Simulation summary

monoclinic Bi2O2Se(100) surface [C2/c], film 12.4 angstroms in thickness | r2SCAN+D4 | specific surface energy: 0.33 J m-2
tetragonal intermetallic Hf2Ir(001) surface [I4/mmm], film 20.8 angstroms in thickness | PBEsol | density of electronic states g(E) within roughly 0.2 eV on either side of the Fermi level: 0.776 states/eV per atom
hR6-CaSi2 | PBEsol | density of electronic states g(E) within roughly 0.4 eV on either side of the Fermi level: 0.195 states/eV per atom
triclinic In2Al8As5Sb5 [P1], Ge_{In} center (next to 3 As and 1 Sb), sublattice concentration 1/4 | r²SCAN | calculated largest energy gap near the Fermi level: 0.491 eV | calculated energy of the lowest unoccupied state relative to the highest occupied state: 0.000 eV
intermetallic MgZr2, (10-11) slab, with a thickness of about 14 Å | PBEsol | density of electronic states g(E) within roughly 0.2 eV on either side of the Fermi level: 0.915 states/eV per atom
monoclinic zirconium titanium selenide (ZrTi2Se6) [C2/m] | rVV10 | enthalpy of formation: -1.13 eV atom⁻¹
NiAl2O4 [Fd-3m] | PBEsol+DMFT | largest lasting magnetic moment of any d shell in the paramagnetic regime: 1.904 μB | largest instantaneous d-shell magnetic moment: 1.930 μB
monoclinic intermetallic Nb3CoRh2 [C2/m] | GAM (remark: doubtful: it includes the strain energy of another functional's geometry) | mixing enthalpy with respect to P2/m NbRh and P2/m NbCo: 23.89 meV atom⁻¹
NiCu4Al2 [Cm], (010) surface, 3.6 Å film | HSEsol | calculated energy band gap: 0.00 eV
tetragonal intermetallic SrNi4In2(101) surface [I4/mcm], film 11.0 angstroms in thickness | r²SCAN | workfunction: 3.53 eV
VIr3 [Pm-3m], (311) surface, 6.9 Å film | r²SCAN | average nearest-neighbor distance: 2.524 Å | slab thickness d between the centres of the outermost atoms: 5.466 Å | shortest interatomic distance: 2.481 Å
intermetallic Ca5ZnIn4, (110) slab, with a thickness of about 8 Å | r²SCAN | density of electronic states g(E) within roughly 0.2 eV on either side of the Fermi level: 0.653 states/eV per atom
cubic Cu3AsS4 [P-43m], vanadium on the As site, sublattice concentration 1/4 | r2SCAN+rVV10+SOC (remark: doubtful: the average over energy may be far from the value at the Fermi level itself, and can even change the other way) | density of electronic states g(E) within roughly 0.4 eV on either side of the Fermi level: 0.331 states/eV per atom
monoclinic Ba4PoI4 [C2/m] | PET-MAD-S 1.6 (machine-learned potential) | shear modulus (VRH average): 6.73 GPa | E_VRH: 17.71 GPa | Hill-averaged Poisson ratio: 0.315 | vL (polycrystal): 2.248 km s⁻¹ | polycrystalline transverse sound velocity: 1.170 km s⁻¹ | Debye temperature ΘD from the average sound velocity: 107.6 K
trigonal ordered Ba0.25Ca0.75Pd2 [P3m1], Y_{Ca} center (next to 4 Ca and 12 Pd), sublattice concentration 1/9 | PET-OMAD-S (machine-learned potential) | substitution energy: -0.55 eV
tetragonal Sc2Ag2Cr3WO16 [P-4m2] | PET-MAD-S 1.6 (machine-learned potential) | cell volume per atom: 12.7 Å³/atom